Relaxed structures from a DFT study of Ru(cyclo[CH2CHCHCHCHCH]) adsorbed on Ru(10-15) precovered with 13.3 O per nm²

They can include metastable forms and reference structures, such as a clean host or a free molecule. Learned potentials proposed many of the starting structures, and made any amorphous part.

A slab (C6H7O18Ru81), relaxed in rev-vdW-DF2 with the first 40 atoms held:
112
Lattice="12.5651 0 0 -1.1695 10.7792 0 0 0 25" pbc="T T F"
Ru 6.883 0.747 6
Ru 6.591 3.442 6
Ru 6.299 6.136 6
Ru 6.006 8.831 6
Ru 0.308 0.034 6.134
Ru 0.016 2.728 6.134
Ru -0.276 5.423 6.134
Ru -0.569 8.118 6.134
Ru 4.544 1.856 6.803
Ru 4.252 4.551 6.803
Ru 3.96 7.246 6.803
Ru 3.667 9.941 6.803
Ru 10.535 1.143 6.937
Ru 10.242 3.838 6.937
Ru 9.95 6.533 6.937
Ru 9.657 9.227 6.937
Ru 2.498 0.271 7.607
Ru 2.205 2.966 7.607
Ru 1.913 5.661 7.607
Ru 1.621 8.355 7.607
Ru 8.196 2.252 7.741
Ru 7.903 4.947 7.741
Ru 7.611 7.642 7.741
Ru 7.318 10.337 7.741
Ru 0.159 1.381 8.411
Ru -0.134 4.075 8.411
Ru -0.426 6.77 8.411
Ru -0.718 9.465 8.411
Ru 6.149 0.667 8.544
Ru 5.857 3.362 8.544
Ru 5.564 6.057 8.544
Ru 5.272 8.752 8.544
Ru 10.385 2.49 9.214
Ru 10.092 5.185 9.214
Ru 9.8 7.88 9.214
Ru 9.508 10.574 9.214
Ru 3.81 1.777 9.348
Ru 3.518 4.471 9.348
Ru 3.225 7.166 9.348
Ru 2.933 9.861 9.348
Ru 8.361 0.919 9.995
Ru 8.073 3.598 9.987
Ru 7.778 6.282 9.994
Ru 7.473 8.986 10.016
Ru 1.747 0.188 10.116
Ru 1.449 2.889 10.107
Ru 1.159 5.576 10.11
Ru 0.872 8.279 10.113
Ru 5.974 2.011 10.829
Ru 5.684 4.697 10.827
Ru 5.355 7.409 10.839
Ru 5.068 10.08 10.844
Ru 11.985 1.305 10.916
Ru 11.699 4 10.928
Ru 11.401 6.702 10.938
Ru 11.103 9.386 10.913
Ru 3.971 0.412 11.636
Ru 3.387 5.835 11.639
Ru 3.694 3.13 11.651
Ru 3.118 8.515 11.679
Ru 9.697 2.402 11.816
Ru 9.401 5.087 11.808
Ru 9.122 7.79 11.784
Ru 8.828 10.505 11.763
Ru 1.559 1.57 12.384
Ru 1.272 4.214 12.389
Ru 0.955 6.922 12.373
Ru 0.656 9.591 12.382
Ru 7.586 0.817 12.526
Ru 6.973 6.208 12.531
Ru 7.218 3.498 12.576
Ru 6.704 8.895 12.612
Ru 12.234 0.044 13.208
O 9.087 3.691 13.225
O 8.819 6.38 13.195
O 8.583 9.121 13.188
O 2.804 0.294 13.28
O 9.47 0.985 13.291
Ru 11.951 2.691 13.293
O 2.563 3.013 13.349
Ru 11.65 5.367 13.29
O 2.229 5.708 13.293
Ru 11.327 7.997 13.276
O 1.913 8.378 13.318
Ru 5.377 2.014 13.36
Ru 5.107 4.572 13.368
Ru 4.704 7.299 13.494
Ru 4.389 10.044 13.489
O 6.574 7.466 14.04
O 6.257 10.28 14.006
O 6.355 3.401 14.458
O 11.65 3.989 14.643
O 11.26 6.707 14.647
O 10.808 9.456 14.589
O 5.146 0.744 14.708
O 12.164 1.291 14.75
O 4.594 5.761 14.705
O 4.082 8.623 14.726
Ru 10.487 0.165 15.181
H 7.863 1.262 15.749
H 9.822 2.781 16.085
C 8.755 0.908 16.269
H 6.904 9.599 16.341
C 9.861 1.767 16.493
C 7.712 10.292 16.577
H 9.191 8.741 16.977
C 8.994 9.815 16.975
C 10.052 10.758 17.163
H 11.067 10.372 17.282
H 11.785 2.04 17.413
C 10.896 1.409 17.542
H 10.533 1.53 18.58

A slab (C6H7O18Ru81), relaxed in rev-vdW-DF2 with the first 40 atoms held:
112
Lattice="12.5651 0 0 -1.1695 10.7792 0 0 0 25" pbc="T T F"
Ru 6.883 0.747 6
Ru 6.591 3.442 6
Ru 6.299 6.136 6
Ru 6.006 8.831 6
Ru 0.308 0.034 6.134
Ru 0.016 2.728 6.134
Ru -0.276 5.423 6.134
Ru -0.569 8.118 6.134
Ru 4.544 1.856 6.803
Ru 4.252 4.551 6.803
Ru 3.96 7.246 6.803
Ru 3.667 9.941 6.803
Ru 10.535 1.143 6.937
Ru 10.242 3.838 6.937
Ru 9.95 6.533 6.937
Ru 9.657 9.227 6.937
Ru 2.498 0.271 7.607
Ru 2.205 2.966 7.607
Ru 1.913 5.661 7.607
Ru 1.621 8.355 7.607
Ru 8.196 2.252 7.741
Ru 7.903 4.947 7.741
Ru 7.611 7.642 7.741
Ru 7.318 10.337 7.741
Ru 0.159 1.381 8.411
Ru -0.134 4.075 8.411
Ru -0.426 6.77 8.411
Ru -0.718 9.465 8.411
Ru 6.149 0.667 8.544
Ru 5.857 3.362 8.544
Ru 5.564 6.057 8.544
Ru 5.272 8.752 8.544
Ru 10.385 2.49 9.214
Ru 10.092 5.185 9.214
Ru 9.8 7.88 9.214
Ru 9.508 10.574 9.214
Ru 3.81 1.777 9.348
Ru 3.518 4.471 9.348
Ru 3.225 7.166 9.348
Ru 2.933 9.861 9.348
Ru 8.367 0.919 10.004
Ru 8.062 3.604 9.974
Ru 7.781 6.286 9.996
Ru 7.463 8.99 10.005
Ru 1.76 0.162 10.117
Ru 1.46 2.913 10.111
Ru 1.177 5.55 10.113
Ru 0.878 8.309 10.129
Ru 5.968 2.017 10.825
Ru 5.685 4.695 10.821
Ru 5.361 7.419 10.849
Ru 5.073 10.07 10.841
Ru 11.999 1.319 10.945
Ru 11.69 3.994 10.891
Ru 11.411 6.693 10.941
Ru 11.111 9.396 10.904
Ru 3.687 3.137 11.634
Ru 3.394 5.828 11.639
Ru 3.976 0.394 11.653
Ru 3.12 8.523 11.664
Ru 9.686 2.438 11.774
Ru 9.401 5.097 11.804
Ru 9.13 7.796 11.778
Ru 8.835 10.536 11.783
Ru 1.616 1.529 12.368
Ru 1.004 6.91 12.35
Ru 7.55 0.817 12.525
Ru 1.249 4.222 12.5
Ru 6.976 6.21 12.533
Ru 0.619 9.615 12.505
Ru 7.22 3.5 12.586
Ru 6.753 8.914 12.645
Ru 12.177 0.048 13.195
Ru 11.927 2.593 13.203
Ru 11.622 5.432 13.223
O 8.824 6.384 13.195
Ru 11.336 7.934 13.227
O 8.687 9.135 13.195
O 2.872 0.304 13.309
O 9.384 1.108 13.279
O 2.606 2.979 13.316
O 9.106 3.66 13.323
O 2.291 5.744 13.3
O 1.964 8.365 13.284
Ru 5.368 2.01 13.354
Ru 5.101 4.584 13.357
Ru 4.722 7.308 13.495
Ru 4.428 10.04 13.491
O 6.591 7.466 14.045
O 6.286 10.3 14.042
O 0.197 4.106 14.23
O -0.462 9.529 14.233
O 6.334 3.408 14.446
O 5.153 0.75 14.706
O 11.778 1.327 14.732
O 4.609 5.761 14.706
O 11.353 6.668 14.673
O 4.1 8.629 14.726
Ru 9.994 2.312 14.922
H 7.457 1.411 16.126
H 7.712 3.894 16.073
H 10.039 4.886 16.179
C 8.412 1.867 16.4
C 8.56 3.272 16.363
H 9.522 0.002 16.477
C 9.878 3.839 16.452
C 9.592 1.083 16.622
H 11.973 3.383 16.656
C 10.96 2.984 16.753
H 11.61 1.034 17.371
C 10.716 1.667 17.458
H 10.474 1.772 18.532

A slab (C6H7O18Ru81), relaxed in rev-vdW-DF2 with the first 40 atoms held:
112
Lattice="12.5651 0 0 -1.1695 10.7792 0 0 0 25" pbc="T T F"
Ru 6.883 0.747 6
Ru 6.591 3.442 6
Ru 6.299 6.136 6
Ru 6.006 8.831 6
Ru 0.308 0.034 6.134
Ru 0.016 2.728 6.134
Ru -0.276 5.423 6.134
Ru -0.569 8.118 6.134
Ru 4.544 1.856 6.803
Ru 4.252 4.551 6.803
Ru 3.96 7.246 6.803
Ru 3.667 9.941 6.803
Ru 10.535 1.143 6.937
Ru 10.242 3.838 6.937
Ru 9.95 6.533 6.937
Ru 9.657 9.227 6.937
Ru 2.498 0.271 7.607
Ru 2.205 2.966 7.607
Ru 1.913 5.661 7.607
Ru 1.621 8.355 7.607
Ru 8.196 2.252 7.741
Ru 7.903 4.947 7.741
Ru 7.611 7.642 7.741
Ru 7.318 10.337 7.741
Ru 0.159 1.381 8.411
Ru -0.134 4.075 8.411
Ru -0.426 6.77 8.411
Ru -0.718 9.465 8.411
Ru 6.149 0.667 8.544
Ru 5.857 3.362 8.544
Ru 5.564 6.057 8.544
Ru 5.272 8.752 8.544
Ru 10.385 2.49 9.214
Ru 10.092 5.185 9.214
Ru 9.8 7.88 9.214
Ru 9.508 10.574 9.214
Ru 3.81 1.777 9.348
Ru 3.518 4.471 9.348
Ru 3.225 7.166 9.348
Ru 2.933 9.861 9.348
Ru 8.363 0.92 9.993
Ru 8.066 3.601 9.973
Ru 7.786 6.285 10.001
Ru 7.469 8.992 10.004
Ru 1.756 0.164 10.12
Ru 1.457 2.913 10.111
Ru 1.177 5.54 10.121
Ru 0.88 8.313 10.126
Ru 5.97 2.021 10.827
Ru 5.687 4.702 10.825
Ru 5.356 7.416 10.846
Ru 5.077 10.077 10.837
Ru 12.007 1.307 10.941
Ru 11.694 3.999 10.901
Ru 11.106 9.379 10.901
Ru 11.394 6.689 10.952
Ru 3.975 0.401 11.647
Ru 3.69 3.137 11.645
Ru 3.393 5.829 11.641
Ru 3.123 8.526 11.657
Ru 9.693 2.416 11.791
Ru 9.405 5.115 11.802
Ru 9.135 7.78 11.782
Ru 8.834 10.526 11.774
Ru 1.005 6.917 12.334
Ru 1.61 1.546 12.372
Ru 7.565 0.822 12.53
Ru 1.253 4.202 12.515
Ru 6.989 6.215 12.522
Ru 0.627 9.628 12.494
Ru 7.23 3.514 12.573
Ru 6.74 8.926 12.618
Ru 12.189 0.067 13.222
O 9.406 1.046 13.201
Ru 11.926 2.563 13.221
O 9.125 3.717 13.212
Ru 11.629 5.415 13.23
Ru 11.338 7.956 13.242
O 8.665 9.12 13.183
O 2.868 0.321 13.301
O 2.618 2.985 13.336
O 2.287 5.74 13.295
O 8.861 6.392 13.326
O 1.965 8.368 13.274
Ru 5.388 2.01 13.36
Ru 5.109 4.57 13.361
Ru 4.695 7.306 13.495
Ru 4.432 10.044 13.488
O 6.566 7.471 13.998
O 6.291 10.291 14.041
O 0.173 4.1 14.236
O -0.434 9.504 14.228
O 6.364 3.408 14.45
O 5.15 0.744 14.701
O 11.935 1.303 14.669
O 4.63 5.761 14.711
O 11.726 6.721 14.736
O 4.089 8.625 14.724
Ru 9.808 6.515 15.143
H 7.472 4.79 15.647
H 7.129 7.216 16.149
C 8.244 5.34 16.192
H 9.516 3.62 16.409
C 8.037 6.708 16.475
C 9.301 4.56 16.939
H 11.509 5.035 16.858
C 10.506 5.466 16.891
C 9.118 7.479 17.001
H 9.012 8.557 17.135
C 10.378 6.847 17.21
H 11.257 7.459 17.42
H 8.99 4.295 17.971

A slab (C6H7O18Ru81), relaxed in rev-vdW-DF2 with the first 40 atoms held:
112
Lattice="12.5651 0 0 -1.1695 10.7792 0 0 0 25" pbc="T T F"
Ru 6.883 0.747 6
Ru 6.591 3.442 6
Ru 6.299 6.136 6
Ru 6.006 8.831 6
Ru 0.308 0.034 6.134
Ru 0.016 2.728 6.134
Ru -0.276 5.423 6.134
Ru -0.569 8.118 6.134
Ru 4.544 1.856 6.803
Ru 4.252 4.551 6.803
Ru 3.96 7.246 6.803
Ru 3.667 9.941 6.803
Ru 10.535 1.143 6.937
Ru 10.242 3.838 6.937
Ru 9.95 6.533 6.937
Ru 9.657 9.227 6.937
Ru 2.498 0.271 7.607
Ru 2.205 2.966 7.607
Ru 1.913 5.661 7.607
Ru 1.621 8.355 7.607
Ru 8.196 2.252 7.741
Ru 7.903 4.947 7.741
Ru 7.611 7.642 7.741
Ru 7.318 10.337 7.741
Ru 0.159 1.381 8.411
Ru -0.134 4.075 8.411
Ru -0.426 6.77 8.411
Ru -0.718 9.465 8.411
Ru 6.149 0.667 8.544
Ru 5.857 3.362 8.544
Ru 5.564 6.057 8.544
Ru 5.272 8.752 8.544
Ru 10.385 2.49 9.214
Ru 10.092 5.185 9.214
Ru 9.8 7.88 9.214
Ru 9.508 10.574 9.214
Ru 3.81 1.777 9.348
Ru 3.518 4.471 9.348
Ru 3.225 7.166 9.348
Ru 2.933 9.861 9.348
Ru 8.36 0.918 9.995
Ru 8.062 3.601 9.966
Ru 7.778 6.289 9.994
Ru 7.461 8.989 10.005
Ru 1.76 0.168 10.125
Ru 1.458 2.909 10.118
Ru 1.179 5.553 10.124
Ru 0.884 8.304 10.136
Ru 5.965 2.026 10.826
Ru 5.695 4.709 10.821
Ru 5.353 7.416 10.847
Ru 5.077 10.076 10.84
Ru 12.003 1.299 10.94
Ru 11.675 3.995 10.884
Ru 11.414 6.696 10.938
Ru 11.107 9.385 10.893
Ru 3.971 0.403 11.651
Ru 3.676 3.14 11.666
Ru 3.385 5.819 11.69
Ru 3.107 8.523 11.655
Ru 9.69 2.414 11.778
Ru 9.399 5.107 11.779
Ru 9.136 7.799 11.773
Ru 8.835 10.513 11.774
Ru 1.597 1.554 12.375
Ru 1.003 6.891 12.371
Ru 7.558 0.816 12.531
Ru 1.179 4.213 12.485
Ru 6.983 6.231 12.534
Ru 0.61 9.62 12.505
Ru 7.248 3.518 12.567
Ru 6.763 8.911 12.657
Ru 12.187 0.058 13.235
O 9.406 1.043 13.191
Ru 11.897 2.549 13.204
O 9.137 3.714 13.205
Ru 11.577 5.461 13.21
O 8.834 6.389 13.193
Ru 11.332 7.957 13.229
O 8.692 9.125 13.201
O 2.852 0.332 13.296
Ru 5.15 4.57 13.348
O 1.95 8.356 13.27
Ru 5.396 2.012 13.359
O 2.592 3.065 13.425
O 2.291 5.64 13.417
Ru 4.727 7.323 13.446
Ru 4.432 10.036 13.481
O 6.287 10.294 14.046
O 6.597 7.467 14.056
O 0.104 4.114 14.207
O -0.432 9.5 14.252
O 6.406 3.408 14.434
O 5.137 0.736 14.694
O 11.973 1.317 14.676
O 11.381 6.684 14.672
O 4.08 8.612 14.695
O 4.611 5.779 14.788
Ru 3.163 4.438 15.051
H 2.392 1.456 15.98
H 0.491 3.005 16.166
H 4.722 2.315 16.257
C 3.857 2.94 16.488
C 1.48 3.33 16.489
C 2.528 2.274 16.707
H 0.847 5.375 16.706
C 1.675 4.668 16.799
C 4.095 4.253 16.96
H 5.115 4.637 17.034
C 2.994 5.163 17.067
H 3.158 6.213 17.312
H 2.432 1.807 17.71

A slab (C6H7O18Ru81), relaxed in rev-vdW-DF2 with the first 40 atoms held:
112
Lattice="12.5651 0 0 -1.1695 10.7792 0 0 0 25" pbc="T T F"
Ru 6.883 0.747 6
Ru 6.591 3.442 6
Ru 6.299 6.136 6
Ru 6.006 8.831 6
Ru 0.308 0.034 6.134
Ru 0.016 2.728 6.134
Ru -0.276 5.423 6.134
Ru -0.569 8.118 6.134
Ru 4.544 1.856 6.803
Ru 4.252 4.551 6.803
Ru 3.96 7.246 6.803
Ru 3.667 9.941 6.803
Ru 10.535 1.143 6.937
Ru 10.242 3.838 6.937
Ru 9.95 6.533 6.937
Ru 9.657 9.227 6.937
Ru 2.498 0.271 7.607
Ru 2.205 2.966 7.607
Ru 1.913 5.661 7.607
Ru 1.621 8.355 7.607
Ru 8.196 2.252 7.741
Ru 7.903 4.947 7.741
Ru 7.611 7.642 7.741
Ru 7.318 10.337 7.741
Ru 0.159 1.381 8.411
Ru -0.134 4.075 8.411
Ru -0.426 6.77 8.411
Ru -0.718 9.465 8.411
Ru 6.149 0.667 8.544
Ru 5.857 3.362 8.544
Ru 5.564 6.057 8.544
Ru 5.272 8.752 8.544
Ru 10.385 2.49 9.214
Ru 10.092 5.185 9.214
Ru 9.8 7.88 9.214
Ru 9.508 10.574 9.214
Ru 3.81 1.777 9.348
Ru 3.518 4.471 9.348
Ru 3.225 7.166 9.348
Ru 2.933 9.861 9.348
Ru 8.365 0.922 9.996
Ru 8.065 3.597 9.976
Ru 7.779 6.28 9.997
Ru 7.474 8.985 10.011
Ru 1.745 0.175 10.103
Ru 1.46 2.91 10.124
Ru 1.172 5.556 10.126
Ru 0.868 8.293 10.101
Ru 5.974 2.019 10.829
Ru 5.689 4.693 10.829
Ru 5.352 7.405 10.841
Ru 5.069 10.077 10.839
Ru 11.995 1.31 10.932
Ru 11.7 3.999 10.915
Ru 11.408 6.704 10.946
Ru 11.1 9.386 10.914
Ru 3.976 0.406 11.648
Ru 3.691 3.134 11.647
Ru 3.386 5.83 11.636
Ru 3.121 8.521 11.675
Ru 9.702 2.397 11.81
Ru 9.407 5.094 11.8
Ru 9.115 7.793 11.78
Ru 8.816 10.498 11.761
Ru 1.593 1.506 12.374
Ru 0.978 6.971 12.357
Ru 0.654 9.612 12.393
Ru 7.576 0.815 12.521
Ru 1.244 4.227 12.503
Ru 6.971 6.208 12.535
Ru 7.241 3.5 12.587
Ru 6.706 8.893 12.61
Ru 12.219 0.039 13.227
Ru 11.944 2.57 13.216
O 9.148 3.697 13.229
Ru 11.631 5.476 13.227
O 8.82 6.383 13.193
O 8.582 9.119 13.191
O 2.831 0.279 13.312
O 9.451 0.985 13.282
O 2.597 2.976 13.321
O 2.267 5.761 13.284
Ru 11.314 8.002 13.284
O 1.922 8.406 13.317
Ru 5.384 2.016 13.359
Ru 5.118 4.57 13.371
Ru 4.706 7.293 13.495
Ru 4.393 10.04 13.491
O 6.574 7.468 14.044
O 6.259 10.278 14.005
O 0.156 4.106 14.218
O 6.374 3.401 14.455
O 10.799 9.453 14.599
O 5.156 0.746 14.709
O 4.602 5.754 14.709
O 11.288 6.656 14.674
O 4.088 8.621 14.729
O 12.1 1.337 14.776
Ru 10.452 0.159 15.193
H 7.799 1.183 15.77
H 9.706 2.744 16.144
C 8.7 0.841 16.282
H 6.899 9.516 16.321
C 9.786 1.722 16.525
C 7.689 10.225 16.57
H 9.204 8.704 16.95
C 8.981 9.773 16.966
C 10.016 10.739 17.171
H 11.039 10.376 17.288
H 11.699 2.025 17.466
C 10.823 1.373 17.576
H 10.451 1.468 18.614
